Calculated properties

an isolated pair of neutral Al and Os atoms, lowest electronic state found by scalar-relativistic r2SCAN => gap from the lowest to the next electron configuration found with the atoms 0.3 Å apart 0.95 eV, gap from the lowest to the next electron configuration found with the atoms 0.35 Å apart 0.57 eV, gap from the lowest to the next electron configuration found with the atoms 0.4 Å apart 0.46 eV, gap from the lowest to the next electron configuration found with the atoms 0.7 Å apart 0.49 eV, gap from the lowest to the next electron configuration found with the atoms 0.8 Å apart 0.51 eV, gap from the lowest to the next electron configuration found with the atoms 0.9 Å apart 0.92 eV
argon–lead neutral-atom pair in isolation, lowest electronic state identified by scalar-relativistic r2SCAN => gap from the lowest to the next electron configuration found with the atoms 0.45 Å apart 0.50 eV, gap from the lowest to the next electron configuration found with the atoms 0.5 Å apart 0.37 eV, gap from the lowest to the next electron configuration found with the atoms 0.6 Å apart 0.22 eV, gap from the lowest to the next electron configuration found with the atoms 0.7 Å apart 0.83 eV, gap from the lowest to the next electron configuration found with the atoms 2.8 Å apart 0.80 eV, gap from the lowest to the next electron configuration found with the atoms 3 Å apart 0.53 eV
bromine–yttrium neutral-atom pair in isolation, lowest electronic state identified by scalar-relativistic r2SCAN => gap from the lowest to the next electron configuration found with the atoms 1.3 Å apart 0.57 eV, gap from the lowest to the next electron configuration found with the atoms 1.4 Å apart 0.12 eV, gap from the lowest to the next electron configuration found with the atoms 1.5 Å apart 0.22 eV, gap from the lowest to the next electron configuration found with the atoms 1.6 Å apart 0.38 eV, gap from the lowest to the next electron configuration found with the atoms 1.8 Å apart 0.46 eV, gap from the lowest to the next electron configuration found with the atoms 2 Å apart 0.38 eV
an isolated pair of neutral He and Ti atoms, lowest electronic state found by scalar-relativistic r2SCAN => gap from the lowest to the next electron configuration found with the atoms 0.4 Å apart 0.03 eV, gap from the lowest to the next electron configuration found with the atoms 0.45 Å apart 0.12 eV, gap from the lowest to the next electron configuration found with the atoms 0.5 Å apart 0.37 eV, gap from the lowest to the next electron configuration found with the atoms 0.6 Å apart 0.77 eV, gap from the lowest to the next electron configuration found with the atoms 0.7 Å apart 0.83 eV, gap from the lowest to the next electron configuration found with the atoms 0.8 Å apart 0.61 eV
niobium–mercury neutral-atom pair in isolation, lowest electronic state identified by scalar-relativistic r2SCAN => gap from the lowest to the next electron configuration found with the atoms 2 Å apart 0.88 eV, gap from the lowest to the next electron configuration found with the atoms 2.2 Å apart 0.48 eV, gap from the lowest to the next electron configuration found with the atoms 2.4 Å apart 0.24 eV, gap from the lowest to the next electron configuration found with the atoms 2.6 Å apart 0.11 eV, gap from the lowest to the next electron configuration found with the atoms 2.8 Å apart 0.05 eV
sodium–lutetium neutral-atom pair in isolation, lowest electronic state identified by scalar-relativistic r2SCAN => gap from the lowest to the next electron configuration found with the atoms 3 Å apart 0.07 eV
an isolated pair of neutral Te and Re atoms, lowest electronic state found by scalar-relativistic r2SCAN => gap from the lowest to the next electron configuration found with the atoms 2.2 Å apart 0.43 eV, gap from the lowest to the next electron configuration found with the atoms 2.4 Å apart 0.67 eV
lanthanum–mercury neutral-atom pair in isolation, lowest electronic state identified by scalar-relativistic r2SCAN => gap from the lowest to the next electron configuration found with the atoms 2 Å apart 0.25 eV, gap from the lowest to the next electron configuration found with the atoms 2.2 Å apart 0.33 eV, gap from the lowest to the next electron configuration found with the atoms 2.4 Å apart 0.41 eV, gap from the lowest to the next electron configuration found with the atoms 2.6 Å apart 0.30 eV, gap from the lowest to the next electron configuration found with the atoms 2.8 Å apart 0.20 eV, gap from the lowest to the next electron configuration found with the atoms 3 Å apart 0.12 eV
magnesium–technetium neutral-atom pair in isolation, lowest electronic state identified by scalar-relativistic r2SCAN => gap from the lowest to the next electron configuration found with the atoms 1 Å apart 0.87 eV, gap from the lowest to the next electron configuration found with the atoms 1.1 Å apart 0.49 eV, gap from the lowest to the next electron configuration found with the atoms 1.3 Å apart 0.62 eV, gap from the lowest to the next electron configuration found with the atoms 1.4 Å apart 0.18 eV, gap from the lowest to the next electron configuration found with the atoms 1.8 Å apart 0.90 eV, gap from the lowest to the next electron configuration found with the atoms 2 Å apart 0.59 eV
fluorine–iron neutral-atom pair in isolation, lowest electronic state identified by scalar-relativistic r2SCAN => gap from the lowest to the next electron configuration found with the atoms 0.6 Å apart 0.98 eV, gap from the lowest to the next electron configuration found with the atoms 0.7 Å apart 0.94 eV, gap from the lowest to the next electron configuration found with the atoms 0.8 Å apart 0.74 eV, gap from the lowest to the next electron configuration found with the atoms 0.9 Å apart 0.49 eV, gap from the lowest to the next electron configuration found with the atoms 1 Å apart 0.39 eV, gap from the lowest to the next electron configuration found with the atoms 1.1 Å apart 0.50 eV
sodium–tantalum neutral-atom pair in isolation, lowest electronic state identified by scalar-relativistic r2SCAN => gap from the lowest to the next electron configuration found with the atoms 2 Å apart 0.02 eV, gap from the lowest to the next electron configuration found with the atoms 2.2 Å apart 0.18 eV, gap from the lowest to the next electron configuration found with the atoms 2.4 Å apart 0.25 eV, gap from the lowest to the next electron configuration found with the atoms 2.6 Å apart 0.27 eV
sulfur–zirconium neutral-atom pair in isolation, lowest electronic state identified by scalar-relativistic r2SCAN => gap from the lowest to the next electron configuration found with the atoms 0.2 Å apart 0.35 eV, gap from the lowest to the next electron configuration found with the atoms 0.25 Å apart 0.18 eV, gap from the lowest to the next electron configuration found with the atoms 0.3 Å apart 0.06 eV, gap from the lowest to the next electron configuration found with the atoms 0.35 Å apart 0.06 eV, gap from the lowest to the next electron configuration found with the atoms 0.4 Å apart 0.71 eV, gap from the lowest to the next electron configuration found with the atoms 0.9 Å apart 0.99 eV
calcium–manganese neutral-atom pair in isolation, lowest electronic state identified by scalar-relativistic r2SCAN => gap from the lowest to the next electron configuration found with the atoms 1 Å apart 0.64 eV, gap from the lowest to the next electron configuration found with the atoms 1.3 Å apart 0.82 eV, gap from the lowest to the next electron configuration found with the atoms 1.4 Å apart 0.18 eV, gap from the lowest to the next electron configuration found with the atoms 1.5 Å apart 0.35 eV, gap from the lowest to the next electron configuration found with the atoms 1.6 Å apart 0.85 eV, gap from the lowest to the next electron configuration found with the atoms 1.8 Å apart 0.81 eV
beryllium–iodine neutral-atom pair in isolation, lowest electronic state identified by scalar-relativistic r2SCAN => gap from the lowest to the next electron configuration found with the atoms 0.8 Å apart 0.74 eV
rubidium–tin neutral-atom pair in isolation, lowest electronic state identified by scalar-relativistic r2SCAN => gap from the lowest to the next electron configuration found with the atoms 0.8 Å apart 0.54 eV, gap from the lowest to the next electron configuration found with the atoms 0.9 Å apart 0.87 eV, gap from the lowest to the next electron configuration found with the atoms 1.6 Å apart 0.98 eV, gap from the lowest to the next electron configuration found with the atoms 1.8 Å apart 0.87 eV, gap from the lowest to the next electron configuration found with the atoms 2 Å apart 0.65 eV, gap from the lowest to the next electron configuration found with the atoms 2.2 Å apart 0.22 eV
vanadium–rubidium neutral-atom pair in isolation, lowest electronic state identified by scalar-relativistic r2SCAN => gap from the lowest to the next electron configuration found with the atoms 0.25 Å apart 0.14 eV, gap from the lowest to the next electron configuration found with the atoms 0.3 Å apart 0.14 eV, gap from the lowest to the next electron configuration found with the atoms 0.35 Å apart 0.45 eV, gap from the lowest to the next electron configuration found with the atoms 0.4 Å apart 0.12 eV, gap from the lowest to the next electron configuration found with the atoms 0.45 Å apart 0.21 eV, gap from the lowest to the next electron configuration found with the atoms 0.5 Å apart 0.67 eV
cadmium–mercury neutral-atom pair in isolation, lowest electronic state identified by scalar-relativistic r2SCAN => gap from the lowest to the next electron configuration found with the atoms 0.45 Å apart 0.87 eV, gap from the lowest to the next electron configuration found with the atoms 0.6 Å apart 0.81 eV, gap from the lowest to the next electron configuration found with the atoms 0.7 Å apart 0.94 eV, gap from the lowest to the next electron configuration found with the atoms 1 Å apart 0.35 eV, gap from the lowest to the next electron configuration found with the atoms 1.3 Å apart 0.47 eV, gap from the lowest to the next electron configuration found with the atoms 1.4 Å apart 0.56 eV
xenon–lutetium neutral-atom pair in isolation, lowest electronic state identified by scalar-relativistic r2SCAN => gap from the lowest to the next electron configuration found with the atoms 2.6 Å apart 0.13 eV, gap from the lowest to the next electron configuration found with the atoms 2.8 Å apart 0.14 eV, gap from the lowest to the next electron configuration found with the atoms 3 Å apart 0.13 eV, gap from the lowest to the next electron configuration found with the atoms 3.25 Å apart 0.11 eV, gap from the lowest to the next electron configuration found with the atoms 3.5 Å apart 0.09 eV, gap from the lowest to the next electron configuration found with the atoms 3.75 Å apart 0.07 eV
lanthanum–gold neutral-atom pair in isolation, lowest electronic state identified by scalar-relativistic r2SCAN => gap from the lowest to the next electron configuration found with the atoms 0.4 Å apart 0.02 eV, gap from the lowest to the next electron configuration found with the atoms 0.6 Å apart 0.40 eV, gap from the lowest to the next electron configuration found with the atoms 0.7 Å apart 0.36 eV, gap from the lowest to the next electron configuration found with the atoms 0.8 Å apart 0.12 eV, gap from the lowest to the next electron configuration found with the atoms 0.9 Å apart 0.02 eV, gap from the lowest to the next electron configuration found with the atoms 1 Å apart 0.27 eV
cobalt–silver neutral-atom pair in isolation, lowest electronic state identified by scalar-relativistic r2SCAN => gap from the lowest to the next electron configuration found with the atoms 0.3 Å apart 0.49 eV, gap from the lowest to the next electron configuration found with the atoms 0.45 Å apart 0.52 eV, gap from the lowest to the next electron configuration found with the atoms 0.6 Å apart 0.06 eV, gap from the lowest to the next electron configuration found with the atoms 0.7 Å apart 0.17 eV, gap from the lowest to the next electron configuration found with the atoms 0.8 Å apart 0.19 eV, gap from the lowest to the next electron configuration found with the atoms 0.9 Å apart 0.13 eV
zinc–osmium neutral-atom pair in isolation, lowest electronic state identified by scalar-relativistic r2SCAN => gap from the lowest to the next electron configuration found with the atoms 0.7 Å apart 0.90 eV, gap from the lowest to the next electron configuration found with the atoms 0.8 Å apart 0.85 eV, gap from the lowest to the next electron configuration found with the atoms 0.9 Å apart 0.86 eV, gap from the lowest to the next electron configuration found with the atoms 1 Å apart 0.93 eV, gap from the lowest to the next electron configuration found with the atoms 1.3 Å apart 0.40 eV, gap from the lowest to the next electron configuration found with the atoms 1.4 Å apart 0.32 eV
fluorine–arsenic neutral-atom pair in isolation, lowest electronic state identified by scalar-relativistic r2SCAN => gap from the lowest to the next electron configuration found with the atoms 0.7 Å apart 0.46 eV
selenium–barium neutral-atom pair in isolation, lowest electronic state identified by scalar-relativistic r2SCAN => gap from the lowest to the next electron configuration found with the atoms 1.2 Å apart 0.14 eV, gap from the lowest to the next electron configuration found with the atoms 1.3 Å apart 0.41 eV, gap from the lowest to the next electron configuration found with the atoms 1.4 Å apart 0.56 eV, gap from the lowest to the next electron configuration found with the atoms 1.5 Å apart 0.02 eV, gap from the lowest to the next electron configuration found with the atoms 1.6 Å apart 0.28 eV, gap from the lowest to the next electron configuration found with the atoms 1.8 Å apart 0.64 eV
helium–rubidium neutral-atom pair in isolation, lowest electronic state identified by scalar-relativistic r2SCAN => gap from the lowest to the next electron configuration found with the atoms 0.3 Å apart 0.52 eV, gap from the lowest to the next electron configuration found with the atoms 0.35 Å apart 0.67 eV, gap from the lowest to the next electron configuration found with the atoms 0.4 Å apart 0.92 eV
oxygen–gold neutral-atom pair in isolation, lowest electronic state identified by scalar-relativistic r2SCAN => gap from the lowest to the next electron configuration found with the atoms 0.4 Å apart 0.84 eV, gap from the lowest to the next electron configuration found with the atoms 0.45 Å apart 0.32 eV, gap from the lowest to the next electron configuration found with the atoms 0.5 Å apart 0.95 eV
an isolated pair of neutral Be and Kr atoms, lowest electronic state found by scalar-relativistic r2SCAN => gap from the lowest to the next electron configuration found with the atoms 0.35 Å apart 0.19 eV, gap from the lowest to the next electron configuration found with the atoms 0.4 Å apart 0.47 eV, gap from the lowest to the next electron configuration found with the atoms 0.45 Å apart 0.52 eV, gap from the lowest to the next electron configuration found with the atoms 0.5 Å apart 0.52 eV, gap from the lowest to the next electron configuration found with the atoms 0.6 Å apart 0.40 eV, gap from the lowest to the next electron configuration found with the atoms 0.7 Å apart 0.04 eV
an isolated pair of neutral Cr and La atoms, lowest electronic state found by scalar-relativistic r2SCAN => gap from the lowest to the next electron configuration found with the atoms 0.4 Å apart 0.96 eV, gap from the lowest to the next electron configuration found with the atoms 0.5 Å apart 0.75 eV, gap from the lowest to the next electron configuration found with the atoms 0.6 Å apart 0.38 eV, gap from the lowest to the next electron configuration found with the atoms 1.2 Å apart 0.65 eV, gap from the lowest to the next electron configuration found with the atoms 1.5 Å apart 0.71 eV, gap from the lowest to the next electron configuration found with the atoms 1.8 Å apart 0.66 eV
nitrogen–technetium neutral-atom pair in isolation, lowest electronic state identified by scalar-relativistic r2SCAN => gap from the lowest to the next electron configuration found with the atoms 0.15 Å apart 0.17 eV, gap from the lowest to the next electron configuration found with the atoms 0.8 Å apart 0.69 eV, gap from the lowest to the next electron configuration found with the atoms 0.9 Å apart 0.14 eV, gap from the lowest to the next electron configuration found with the atoms 1 Å apart 0.27 eV, gap from the lowest to the next electron configuration found with the atoms 1.1 Å apart 0.59 eV, gap from the lowest to the next electron configuration found with the atoms 1.2 Å apart 0.33 eV
an isolated pair of neutral Be and Sn atoms, lowest electronic state found by scalar-relativistic r2SCAN => gap from the lowest to the next electron configuration found with the atoms 1.4 Å apart 0.17 eV, gap from the lowest to the next electron configuration found with the atoms 1.5 Å apart 0.14 eV, gap from the lowest to the next electron configuration found with the atoms 1.6 Å apart 0.46 eV, gap from the lowest to the next electron configuration found with the atoms 1.8 Å apart 0.96 eV, gap from the lowest to the next electron configuration found with the atoms 2 Å apart 0.96 eV, gap from the lowest to the next electron configuration found with the atoms 2.2 Å apart 0.83 eV
lithium–mercury neutral-atom pair in isolation, lowest electronic state identified by scalar-relativistic r2SCAN => gap from the lowest to the next electron configuration found with the atoms 1 Å apart 0.75 eV, gap from the lowest to the next electron configuration found with the atoms 1.1 Å apart 0.56 eV, gap from the lowest to the next electron configuration found with the atoms 1.2 Å apart 0.47 eV, gap from the lowest to the next electron configuration found with the atoms 1.3 Å apart 0.40 eV, gap from the lowest to the next electron configuration found with the atoms 1.4 Å apart 0.33 eV, gap from the lowest to the next electron configuration found with the atoms 1.5 Å apart 0.25 eV
an isolated pair of neutral Hf and Re atoms, lowest electronic state found by scalar-relativistic r2SCAN => gap from the lowest to the next electron configuration found with the atoms 0.45 Å apart 0.40 eV, gap from the lowest to the next electron configuration found with the atoms 0.5 Å apart 0.66 eV, gap from the lowest to the next electron configuration found with the atoms 0.6 Å apart 0.17 eV, gap from the lowest to the next electron configuration found with the atoms 0.7 Å apart 0.32 eV, gap from the lowest to the next electron configuration found with the atoms 0.8 Å apart 0.76 eV, gap from the lowest to the next electron configuration found with the atoms 1.8 Å apart 0.01 eV
sodium–thallium neutral-atom pair in isolation, lowest electronic state identified by scalar-relativistic r2SCAN => gap from the lowest to the next electron configuration found with the atoms 2.6 Å apart 0.15 eV, gap from the lowest to the next electron configuration found with the atoms 2.8 Å apart 0.02 eV